Simulation summary

At the r2SCAN+rVV10 with HSE06 band edges level, LaTaO₄(100) covered by LaOF(100) shows a valence band offset (LaOF relative to LaTaO₄) of 0.22 eV and a conduction band offset (LaOF relative to LaTaO₄) of 1.61 eV. According to r2SCAN+rVV10 with HSE06 band edges, R3c BiAlO3(11-20) on P42/mnm MgF2(100) has a valence band offset (BiAlO₃ relative to MgF₂) of 3.38 eV. According to r2SCAN+rVV10 with HSE06 band edges, Y₂O₃(110) covered by InF₃(10-14) has a valence band offset (InF₃ relative to Y₂O₃) of -2.67 eV and a conduction band offset (InF₃ relative to Y₂O₃) of -1.91 eV. At the HSE level, InGaP₂(100) [zincblende (110)] covered by InP(110), lattice match 3 (remark: this method missed its lab check) shows a valence band offset (InP relative to InGaP₂) of -0.03 eV and a conduction band offset (InP relative to InGaP₂) of -0.44 eV.